DFT results

BLYP run on ZrNiSi (P4/nmm, No. 129), Al substitutional on Ni, substitution level 1/8 finished: density of states within about 0.4 eV of the Fermi energy = 0.558 states/eV per atom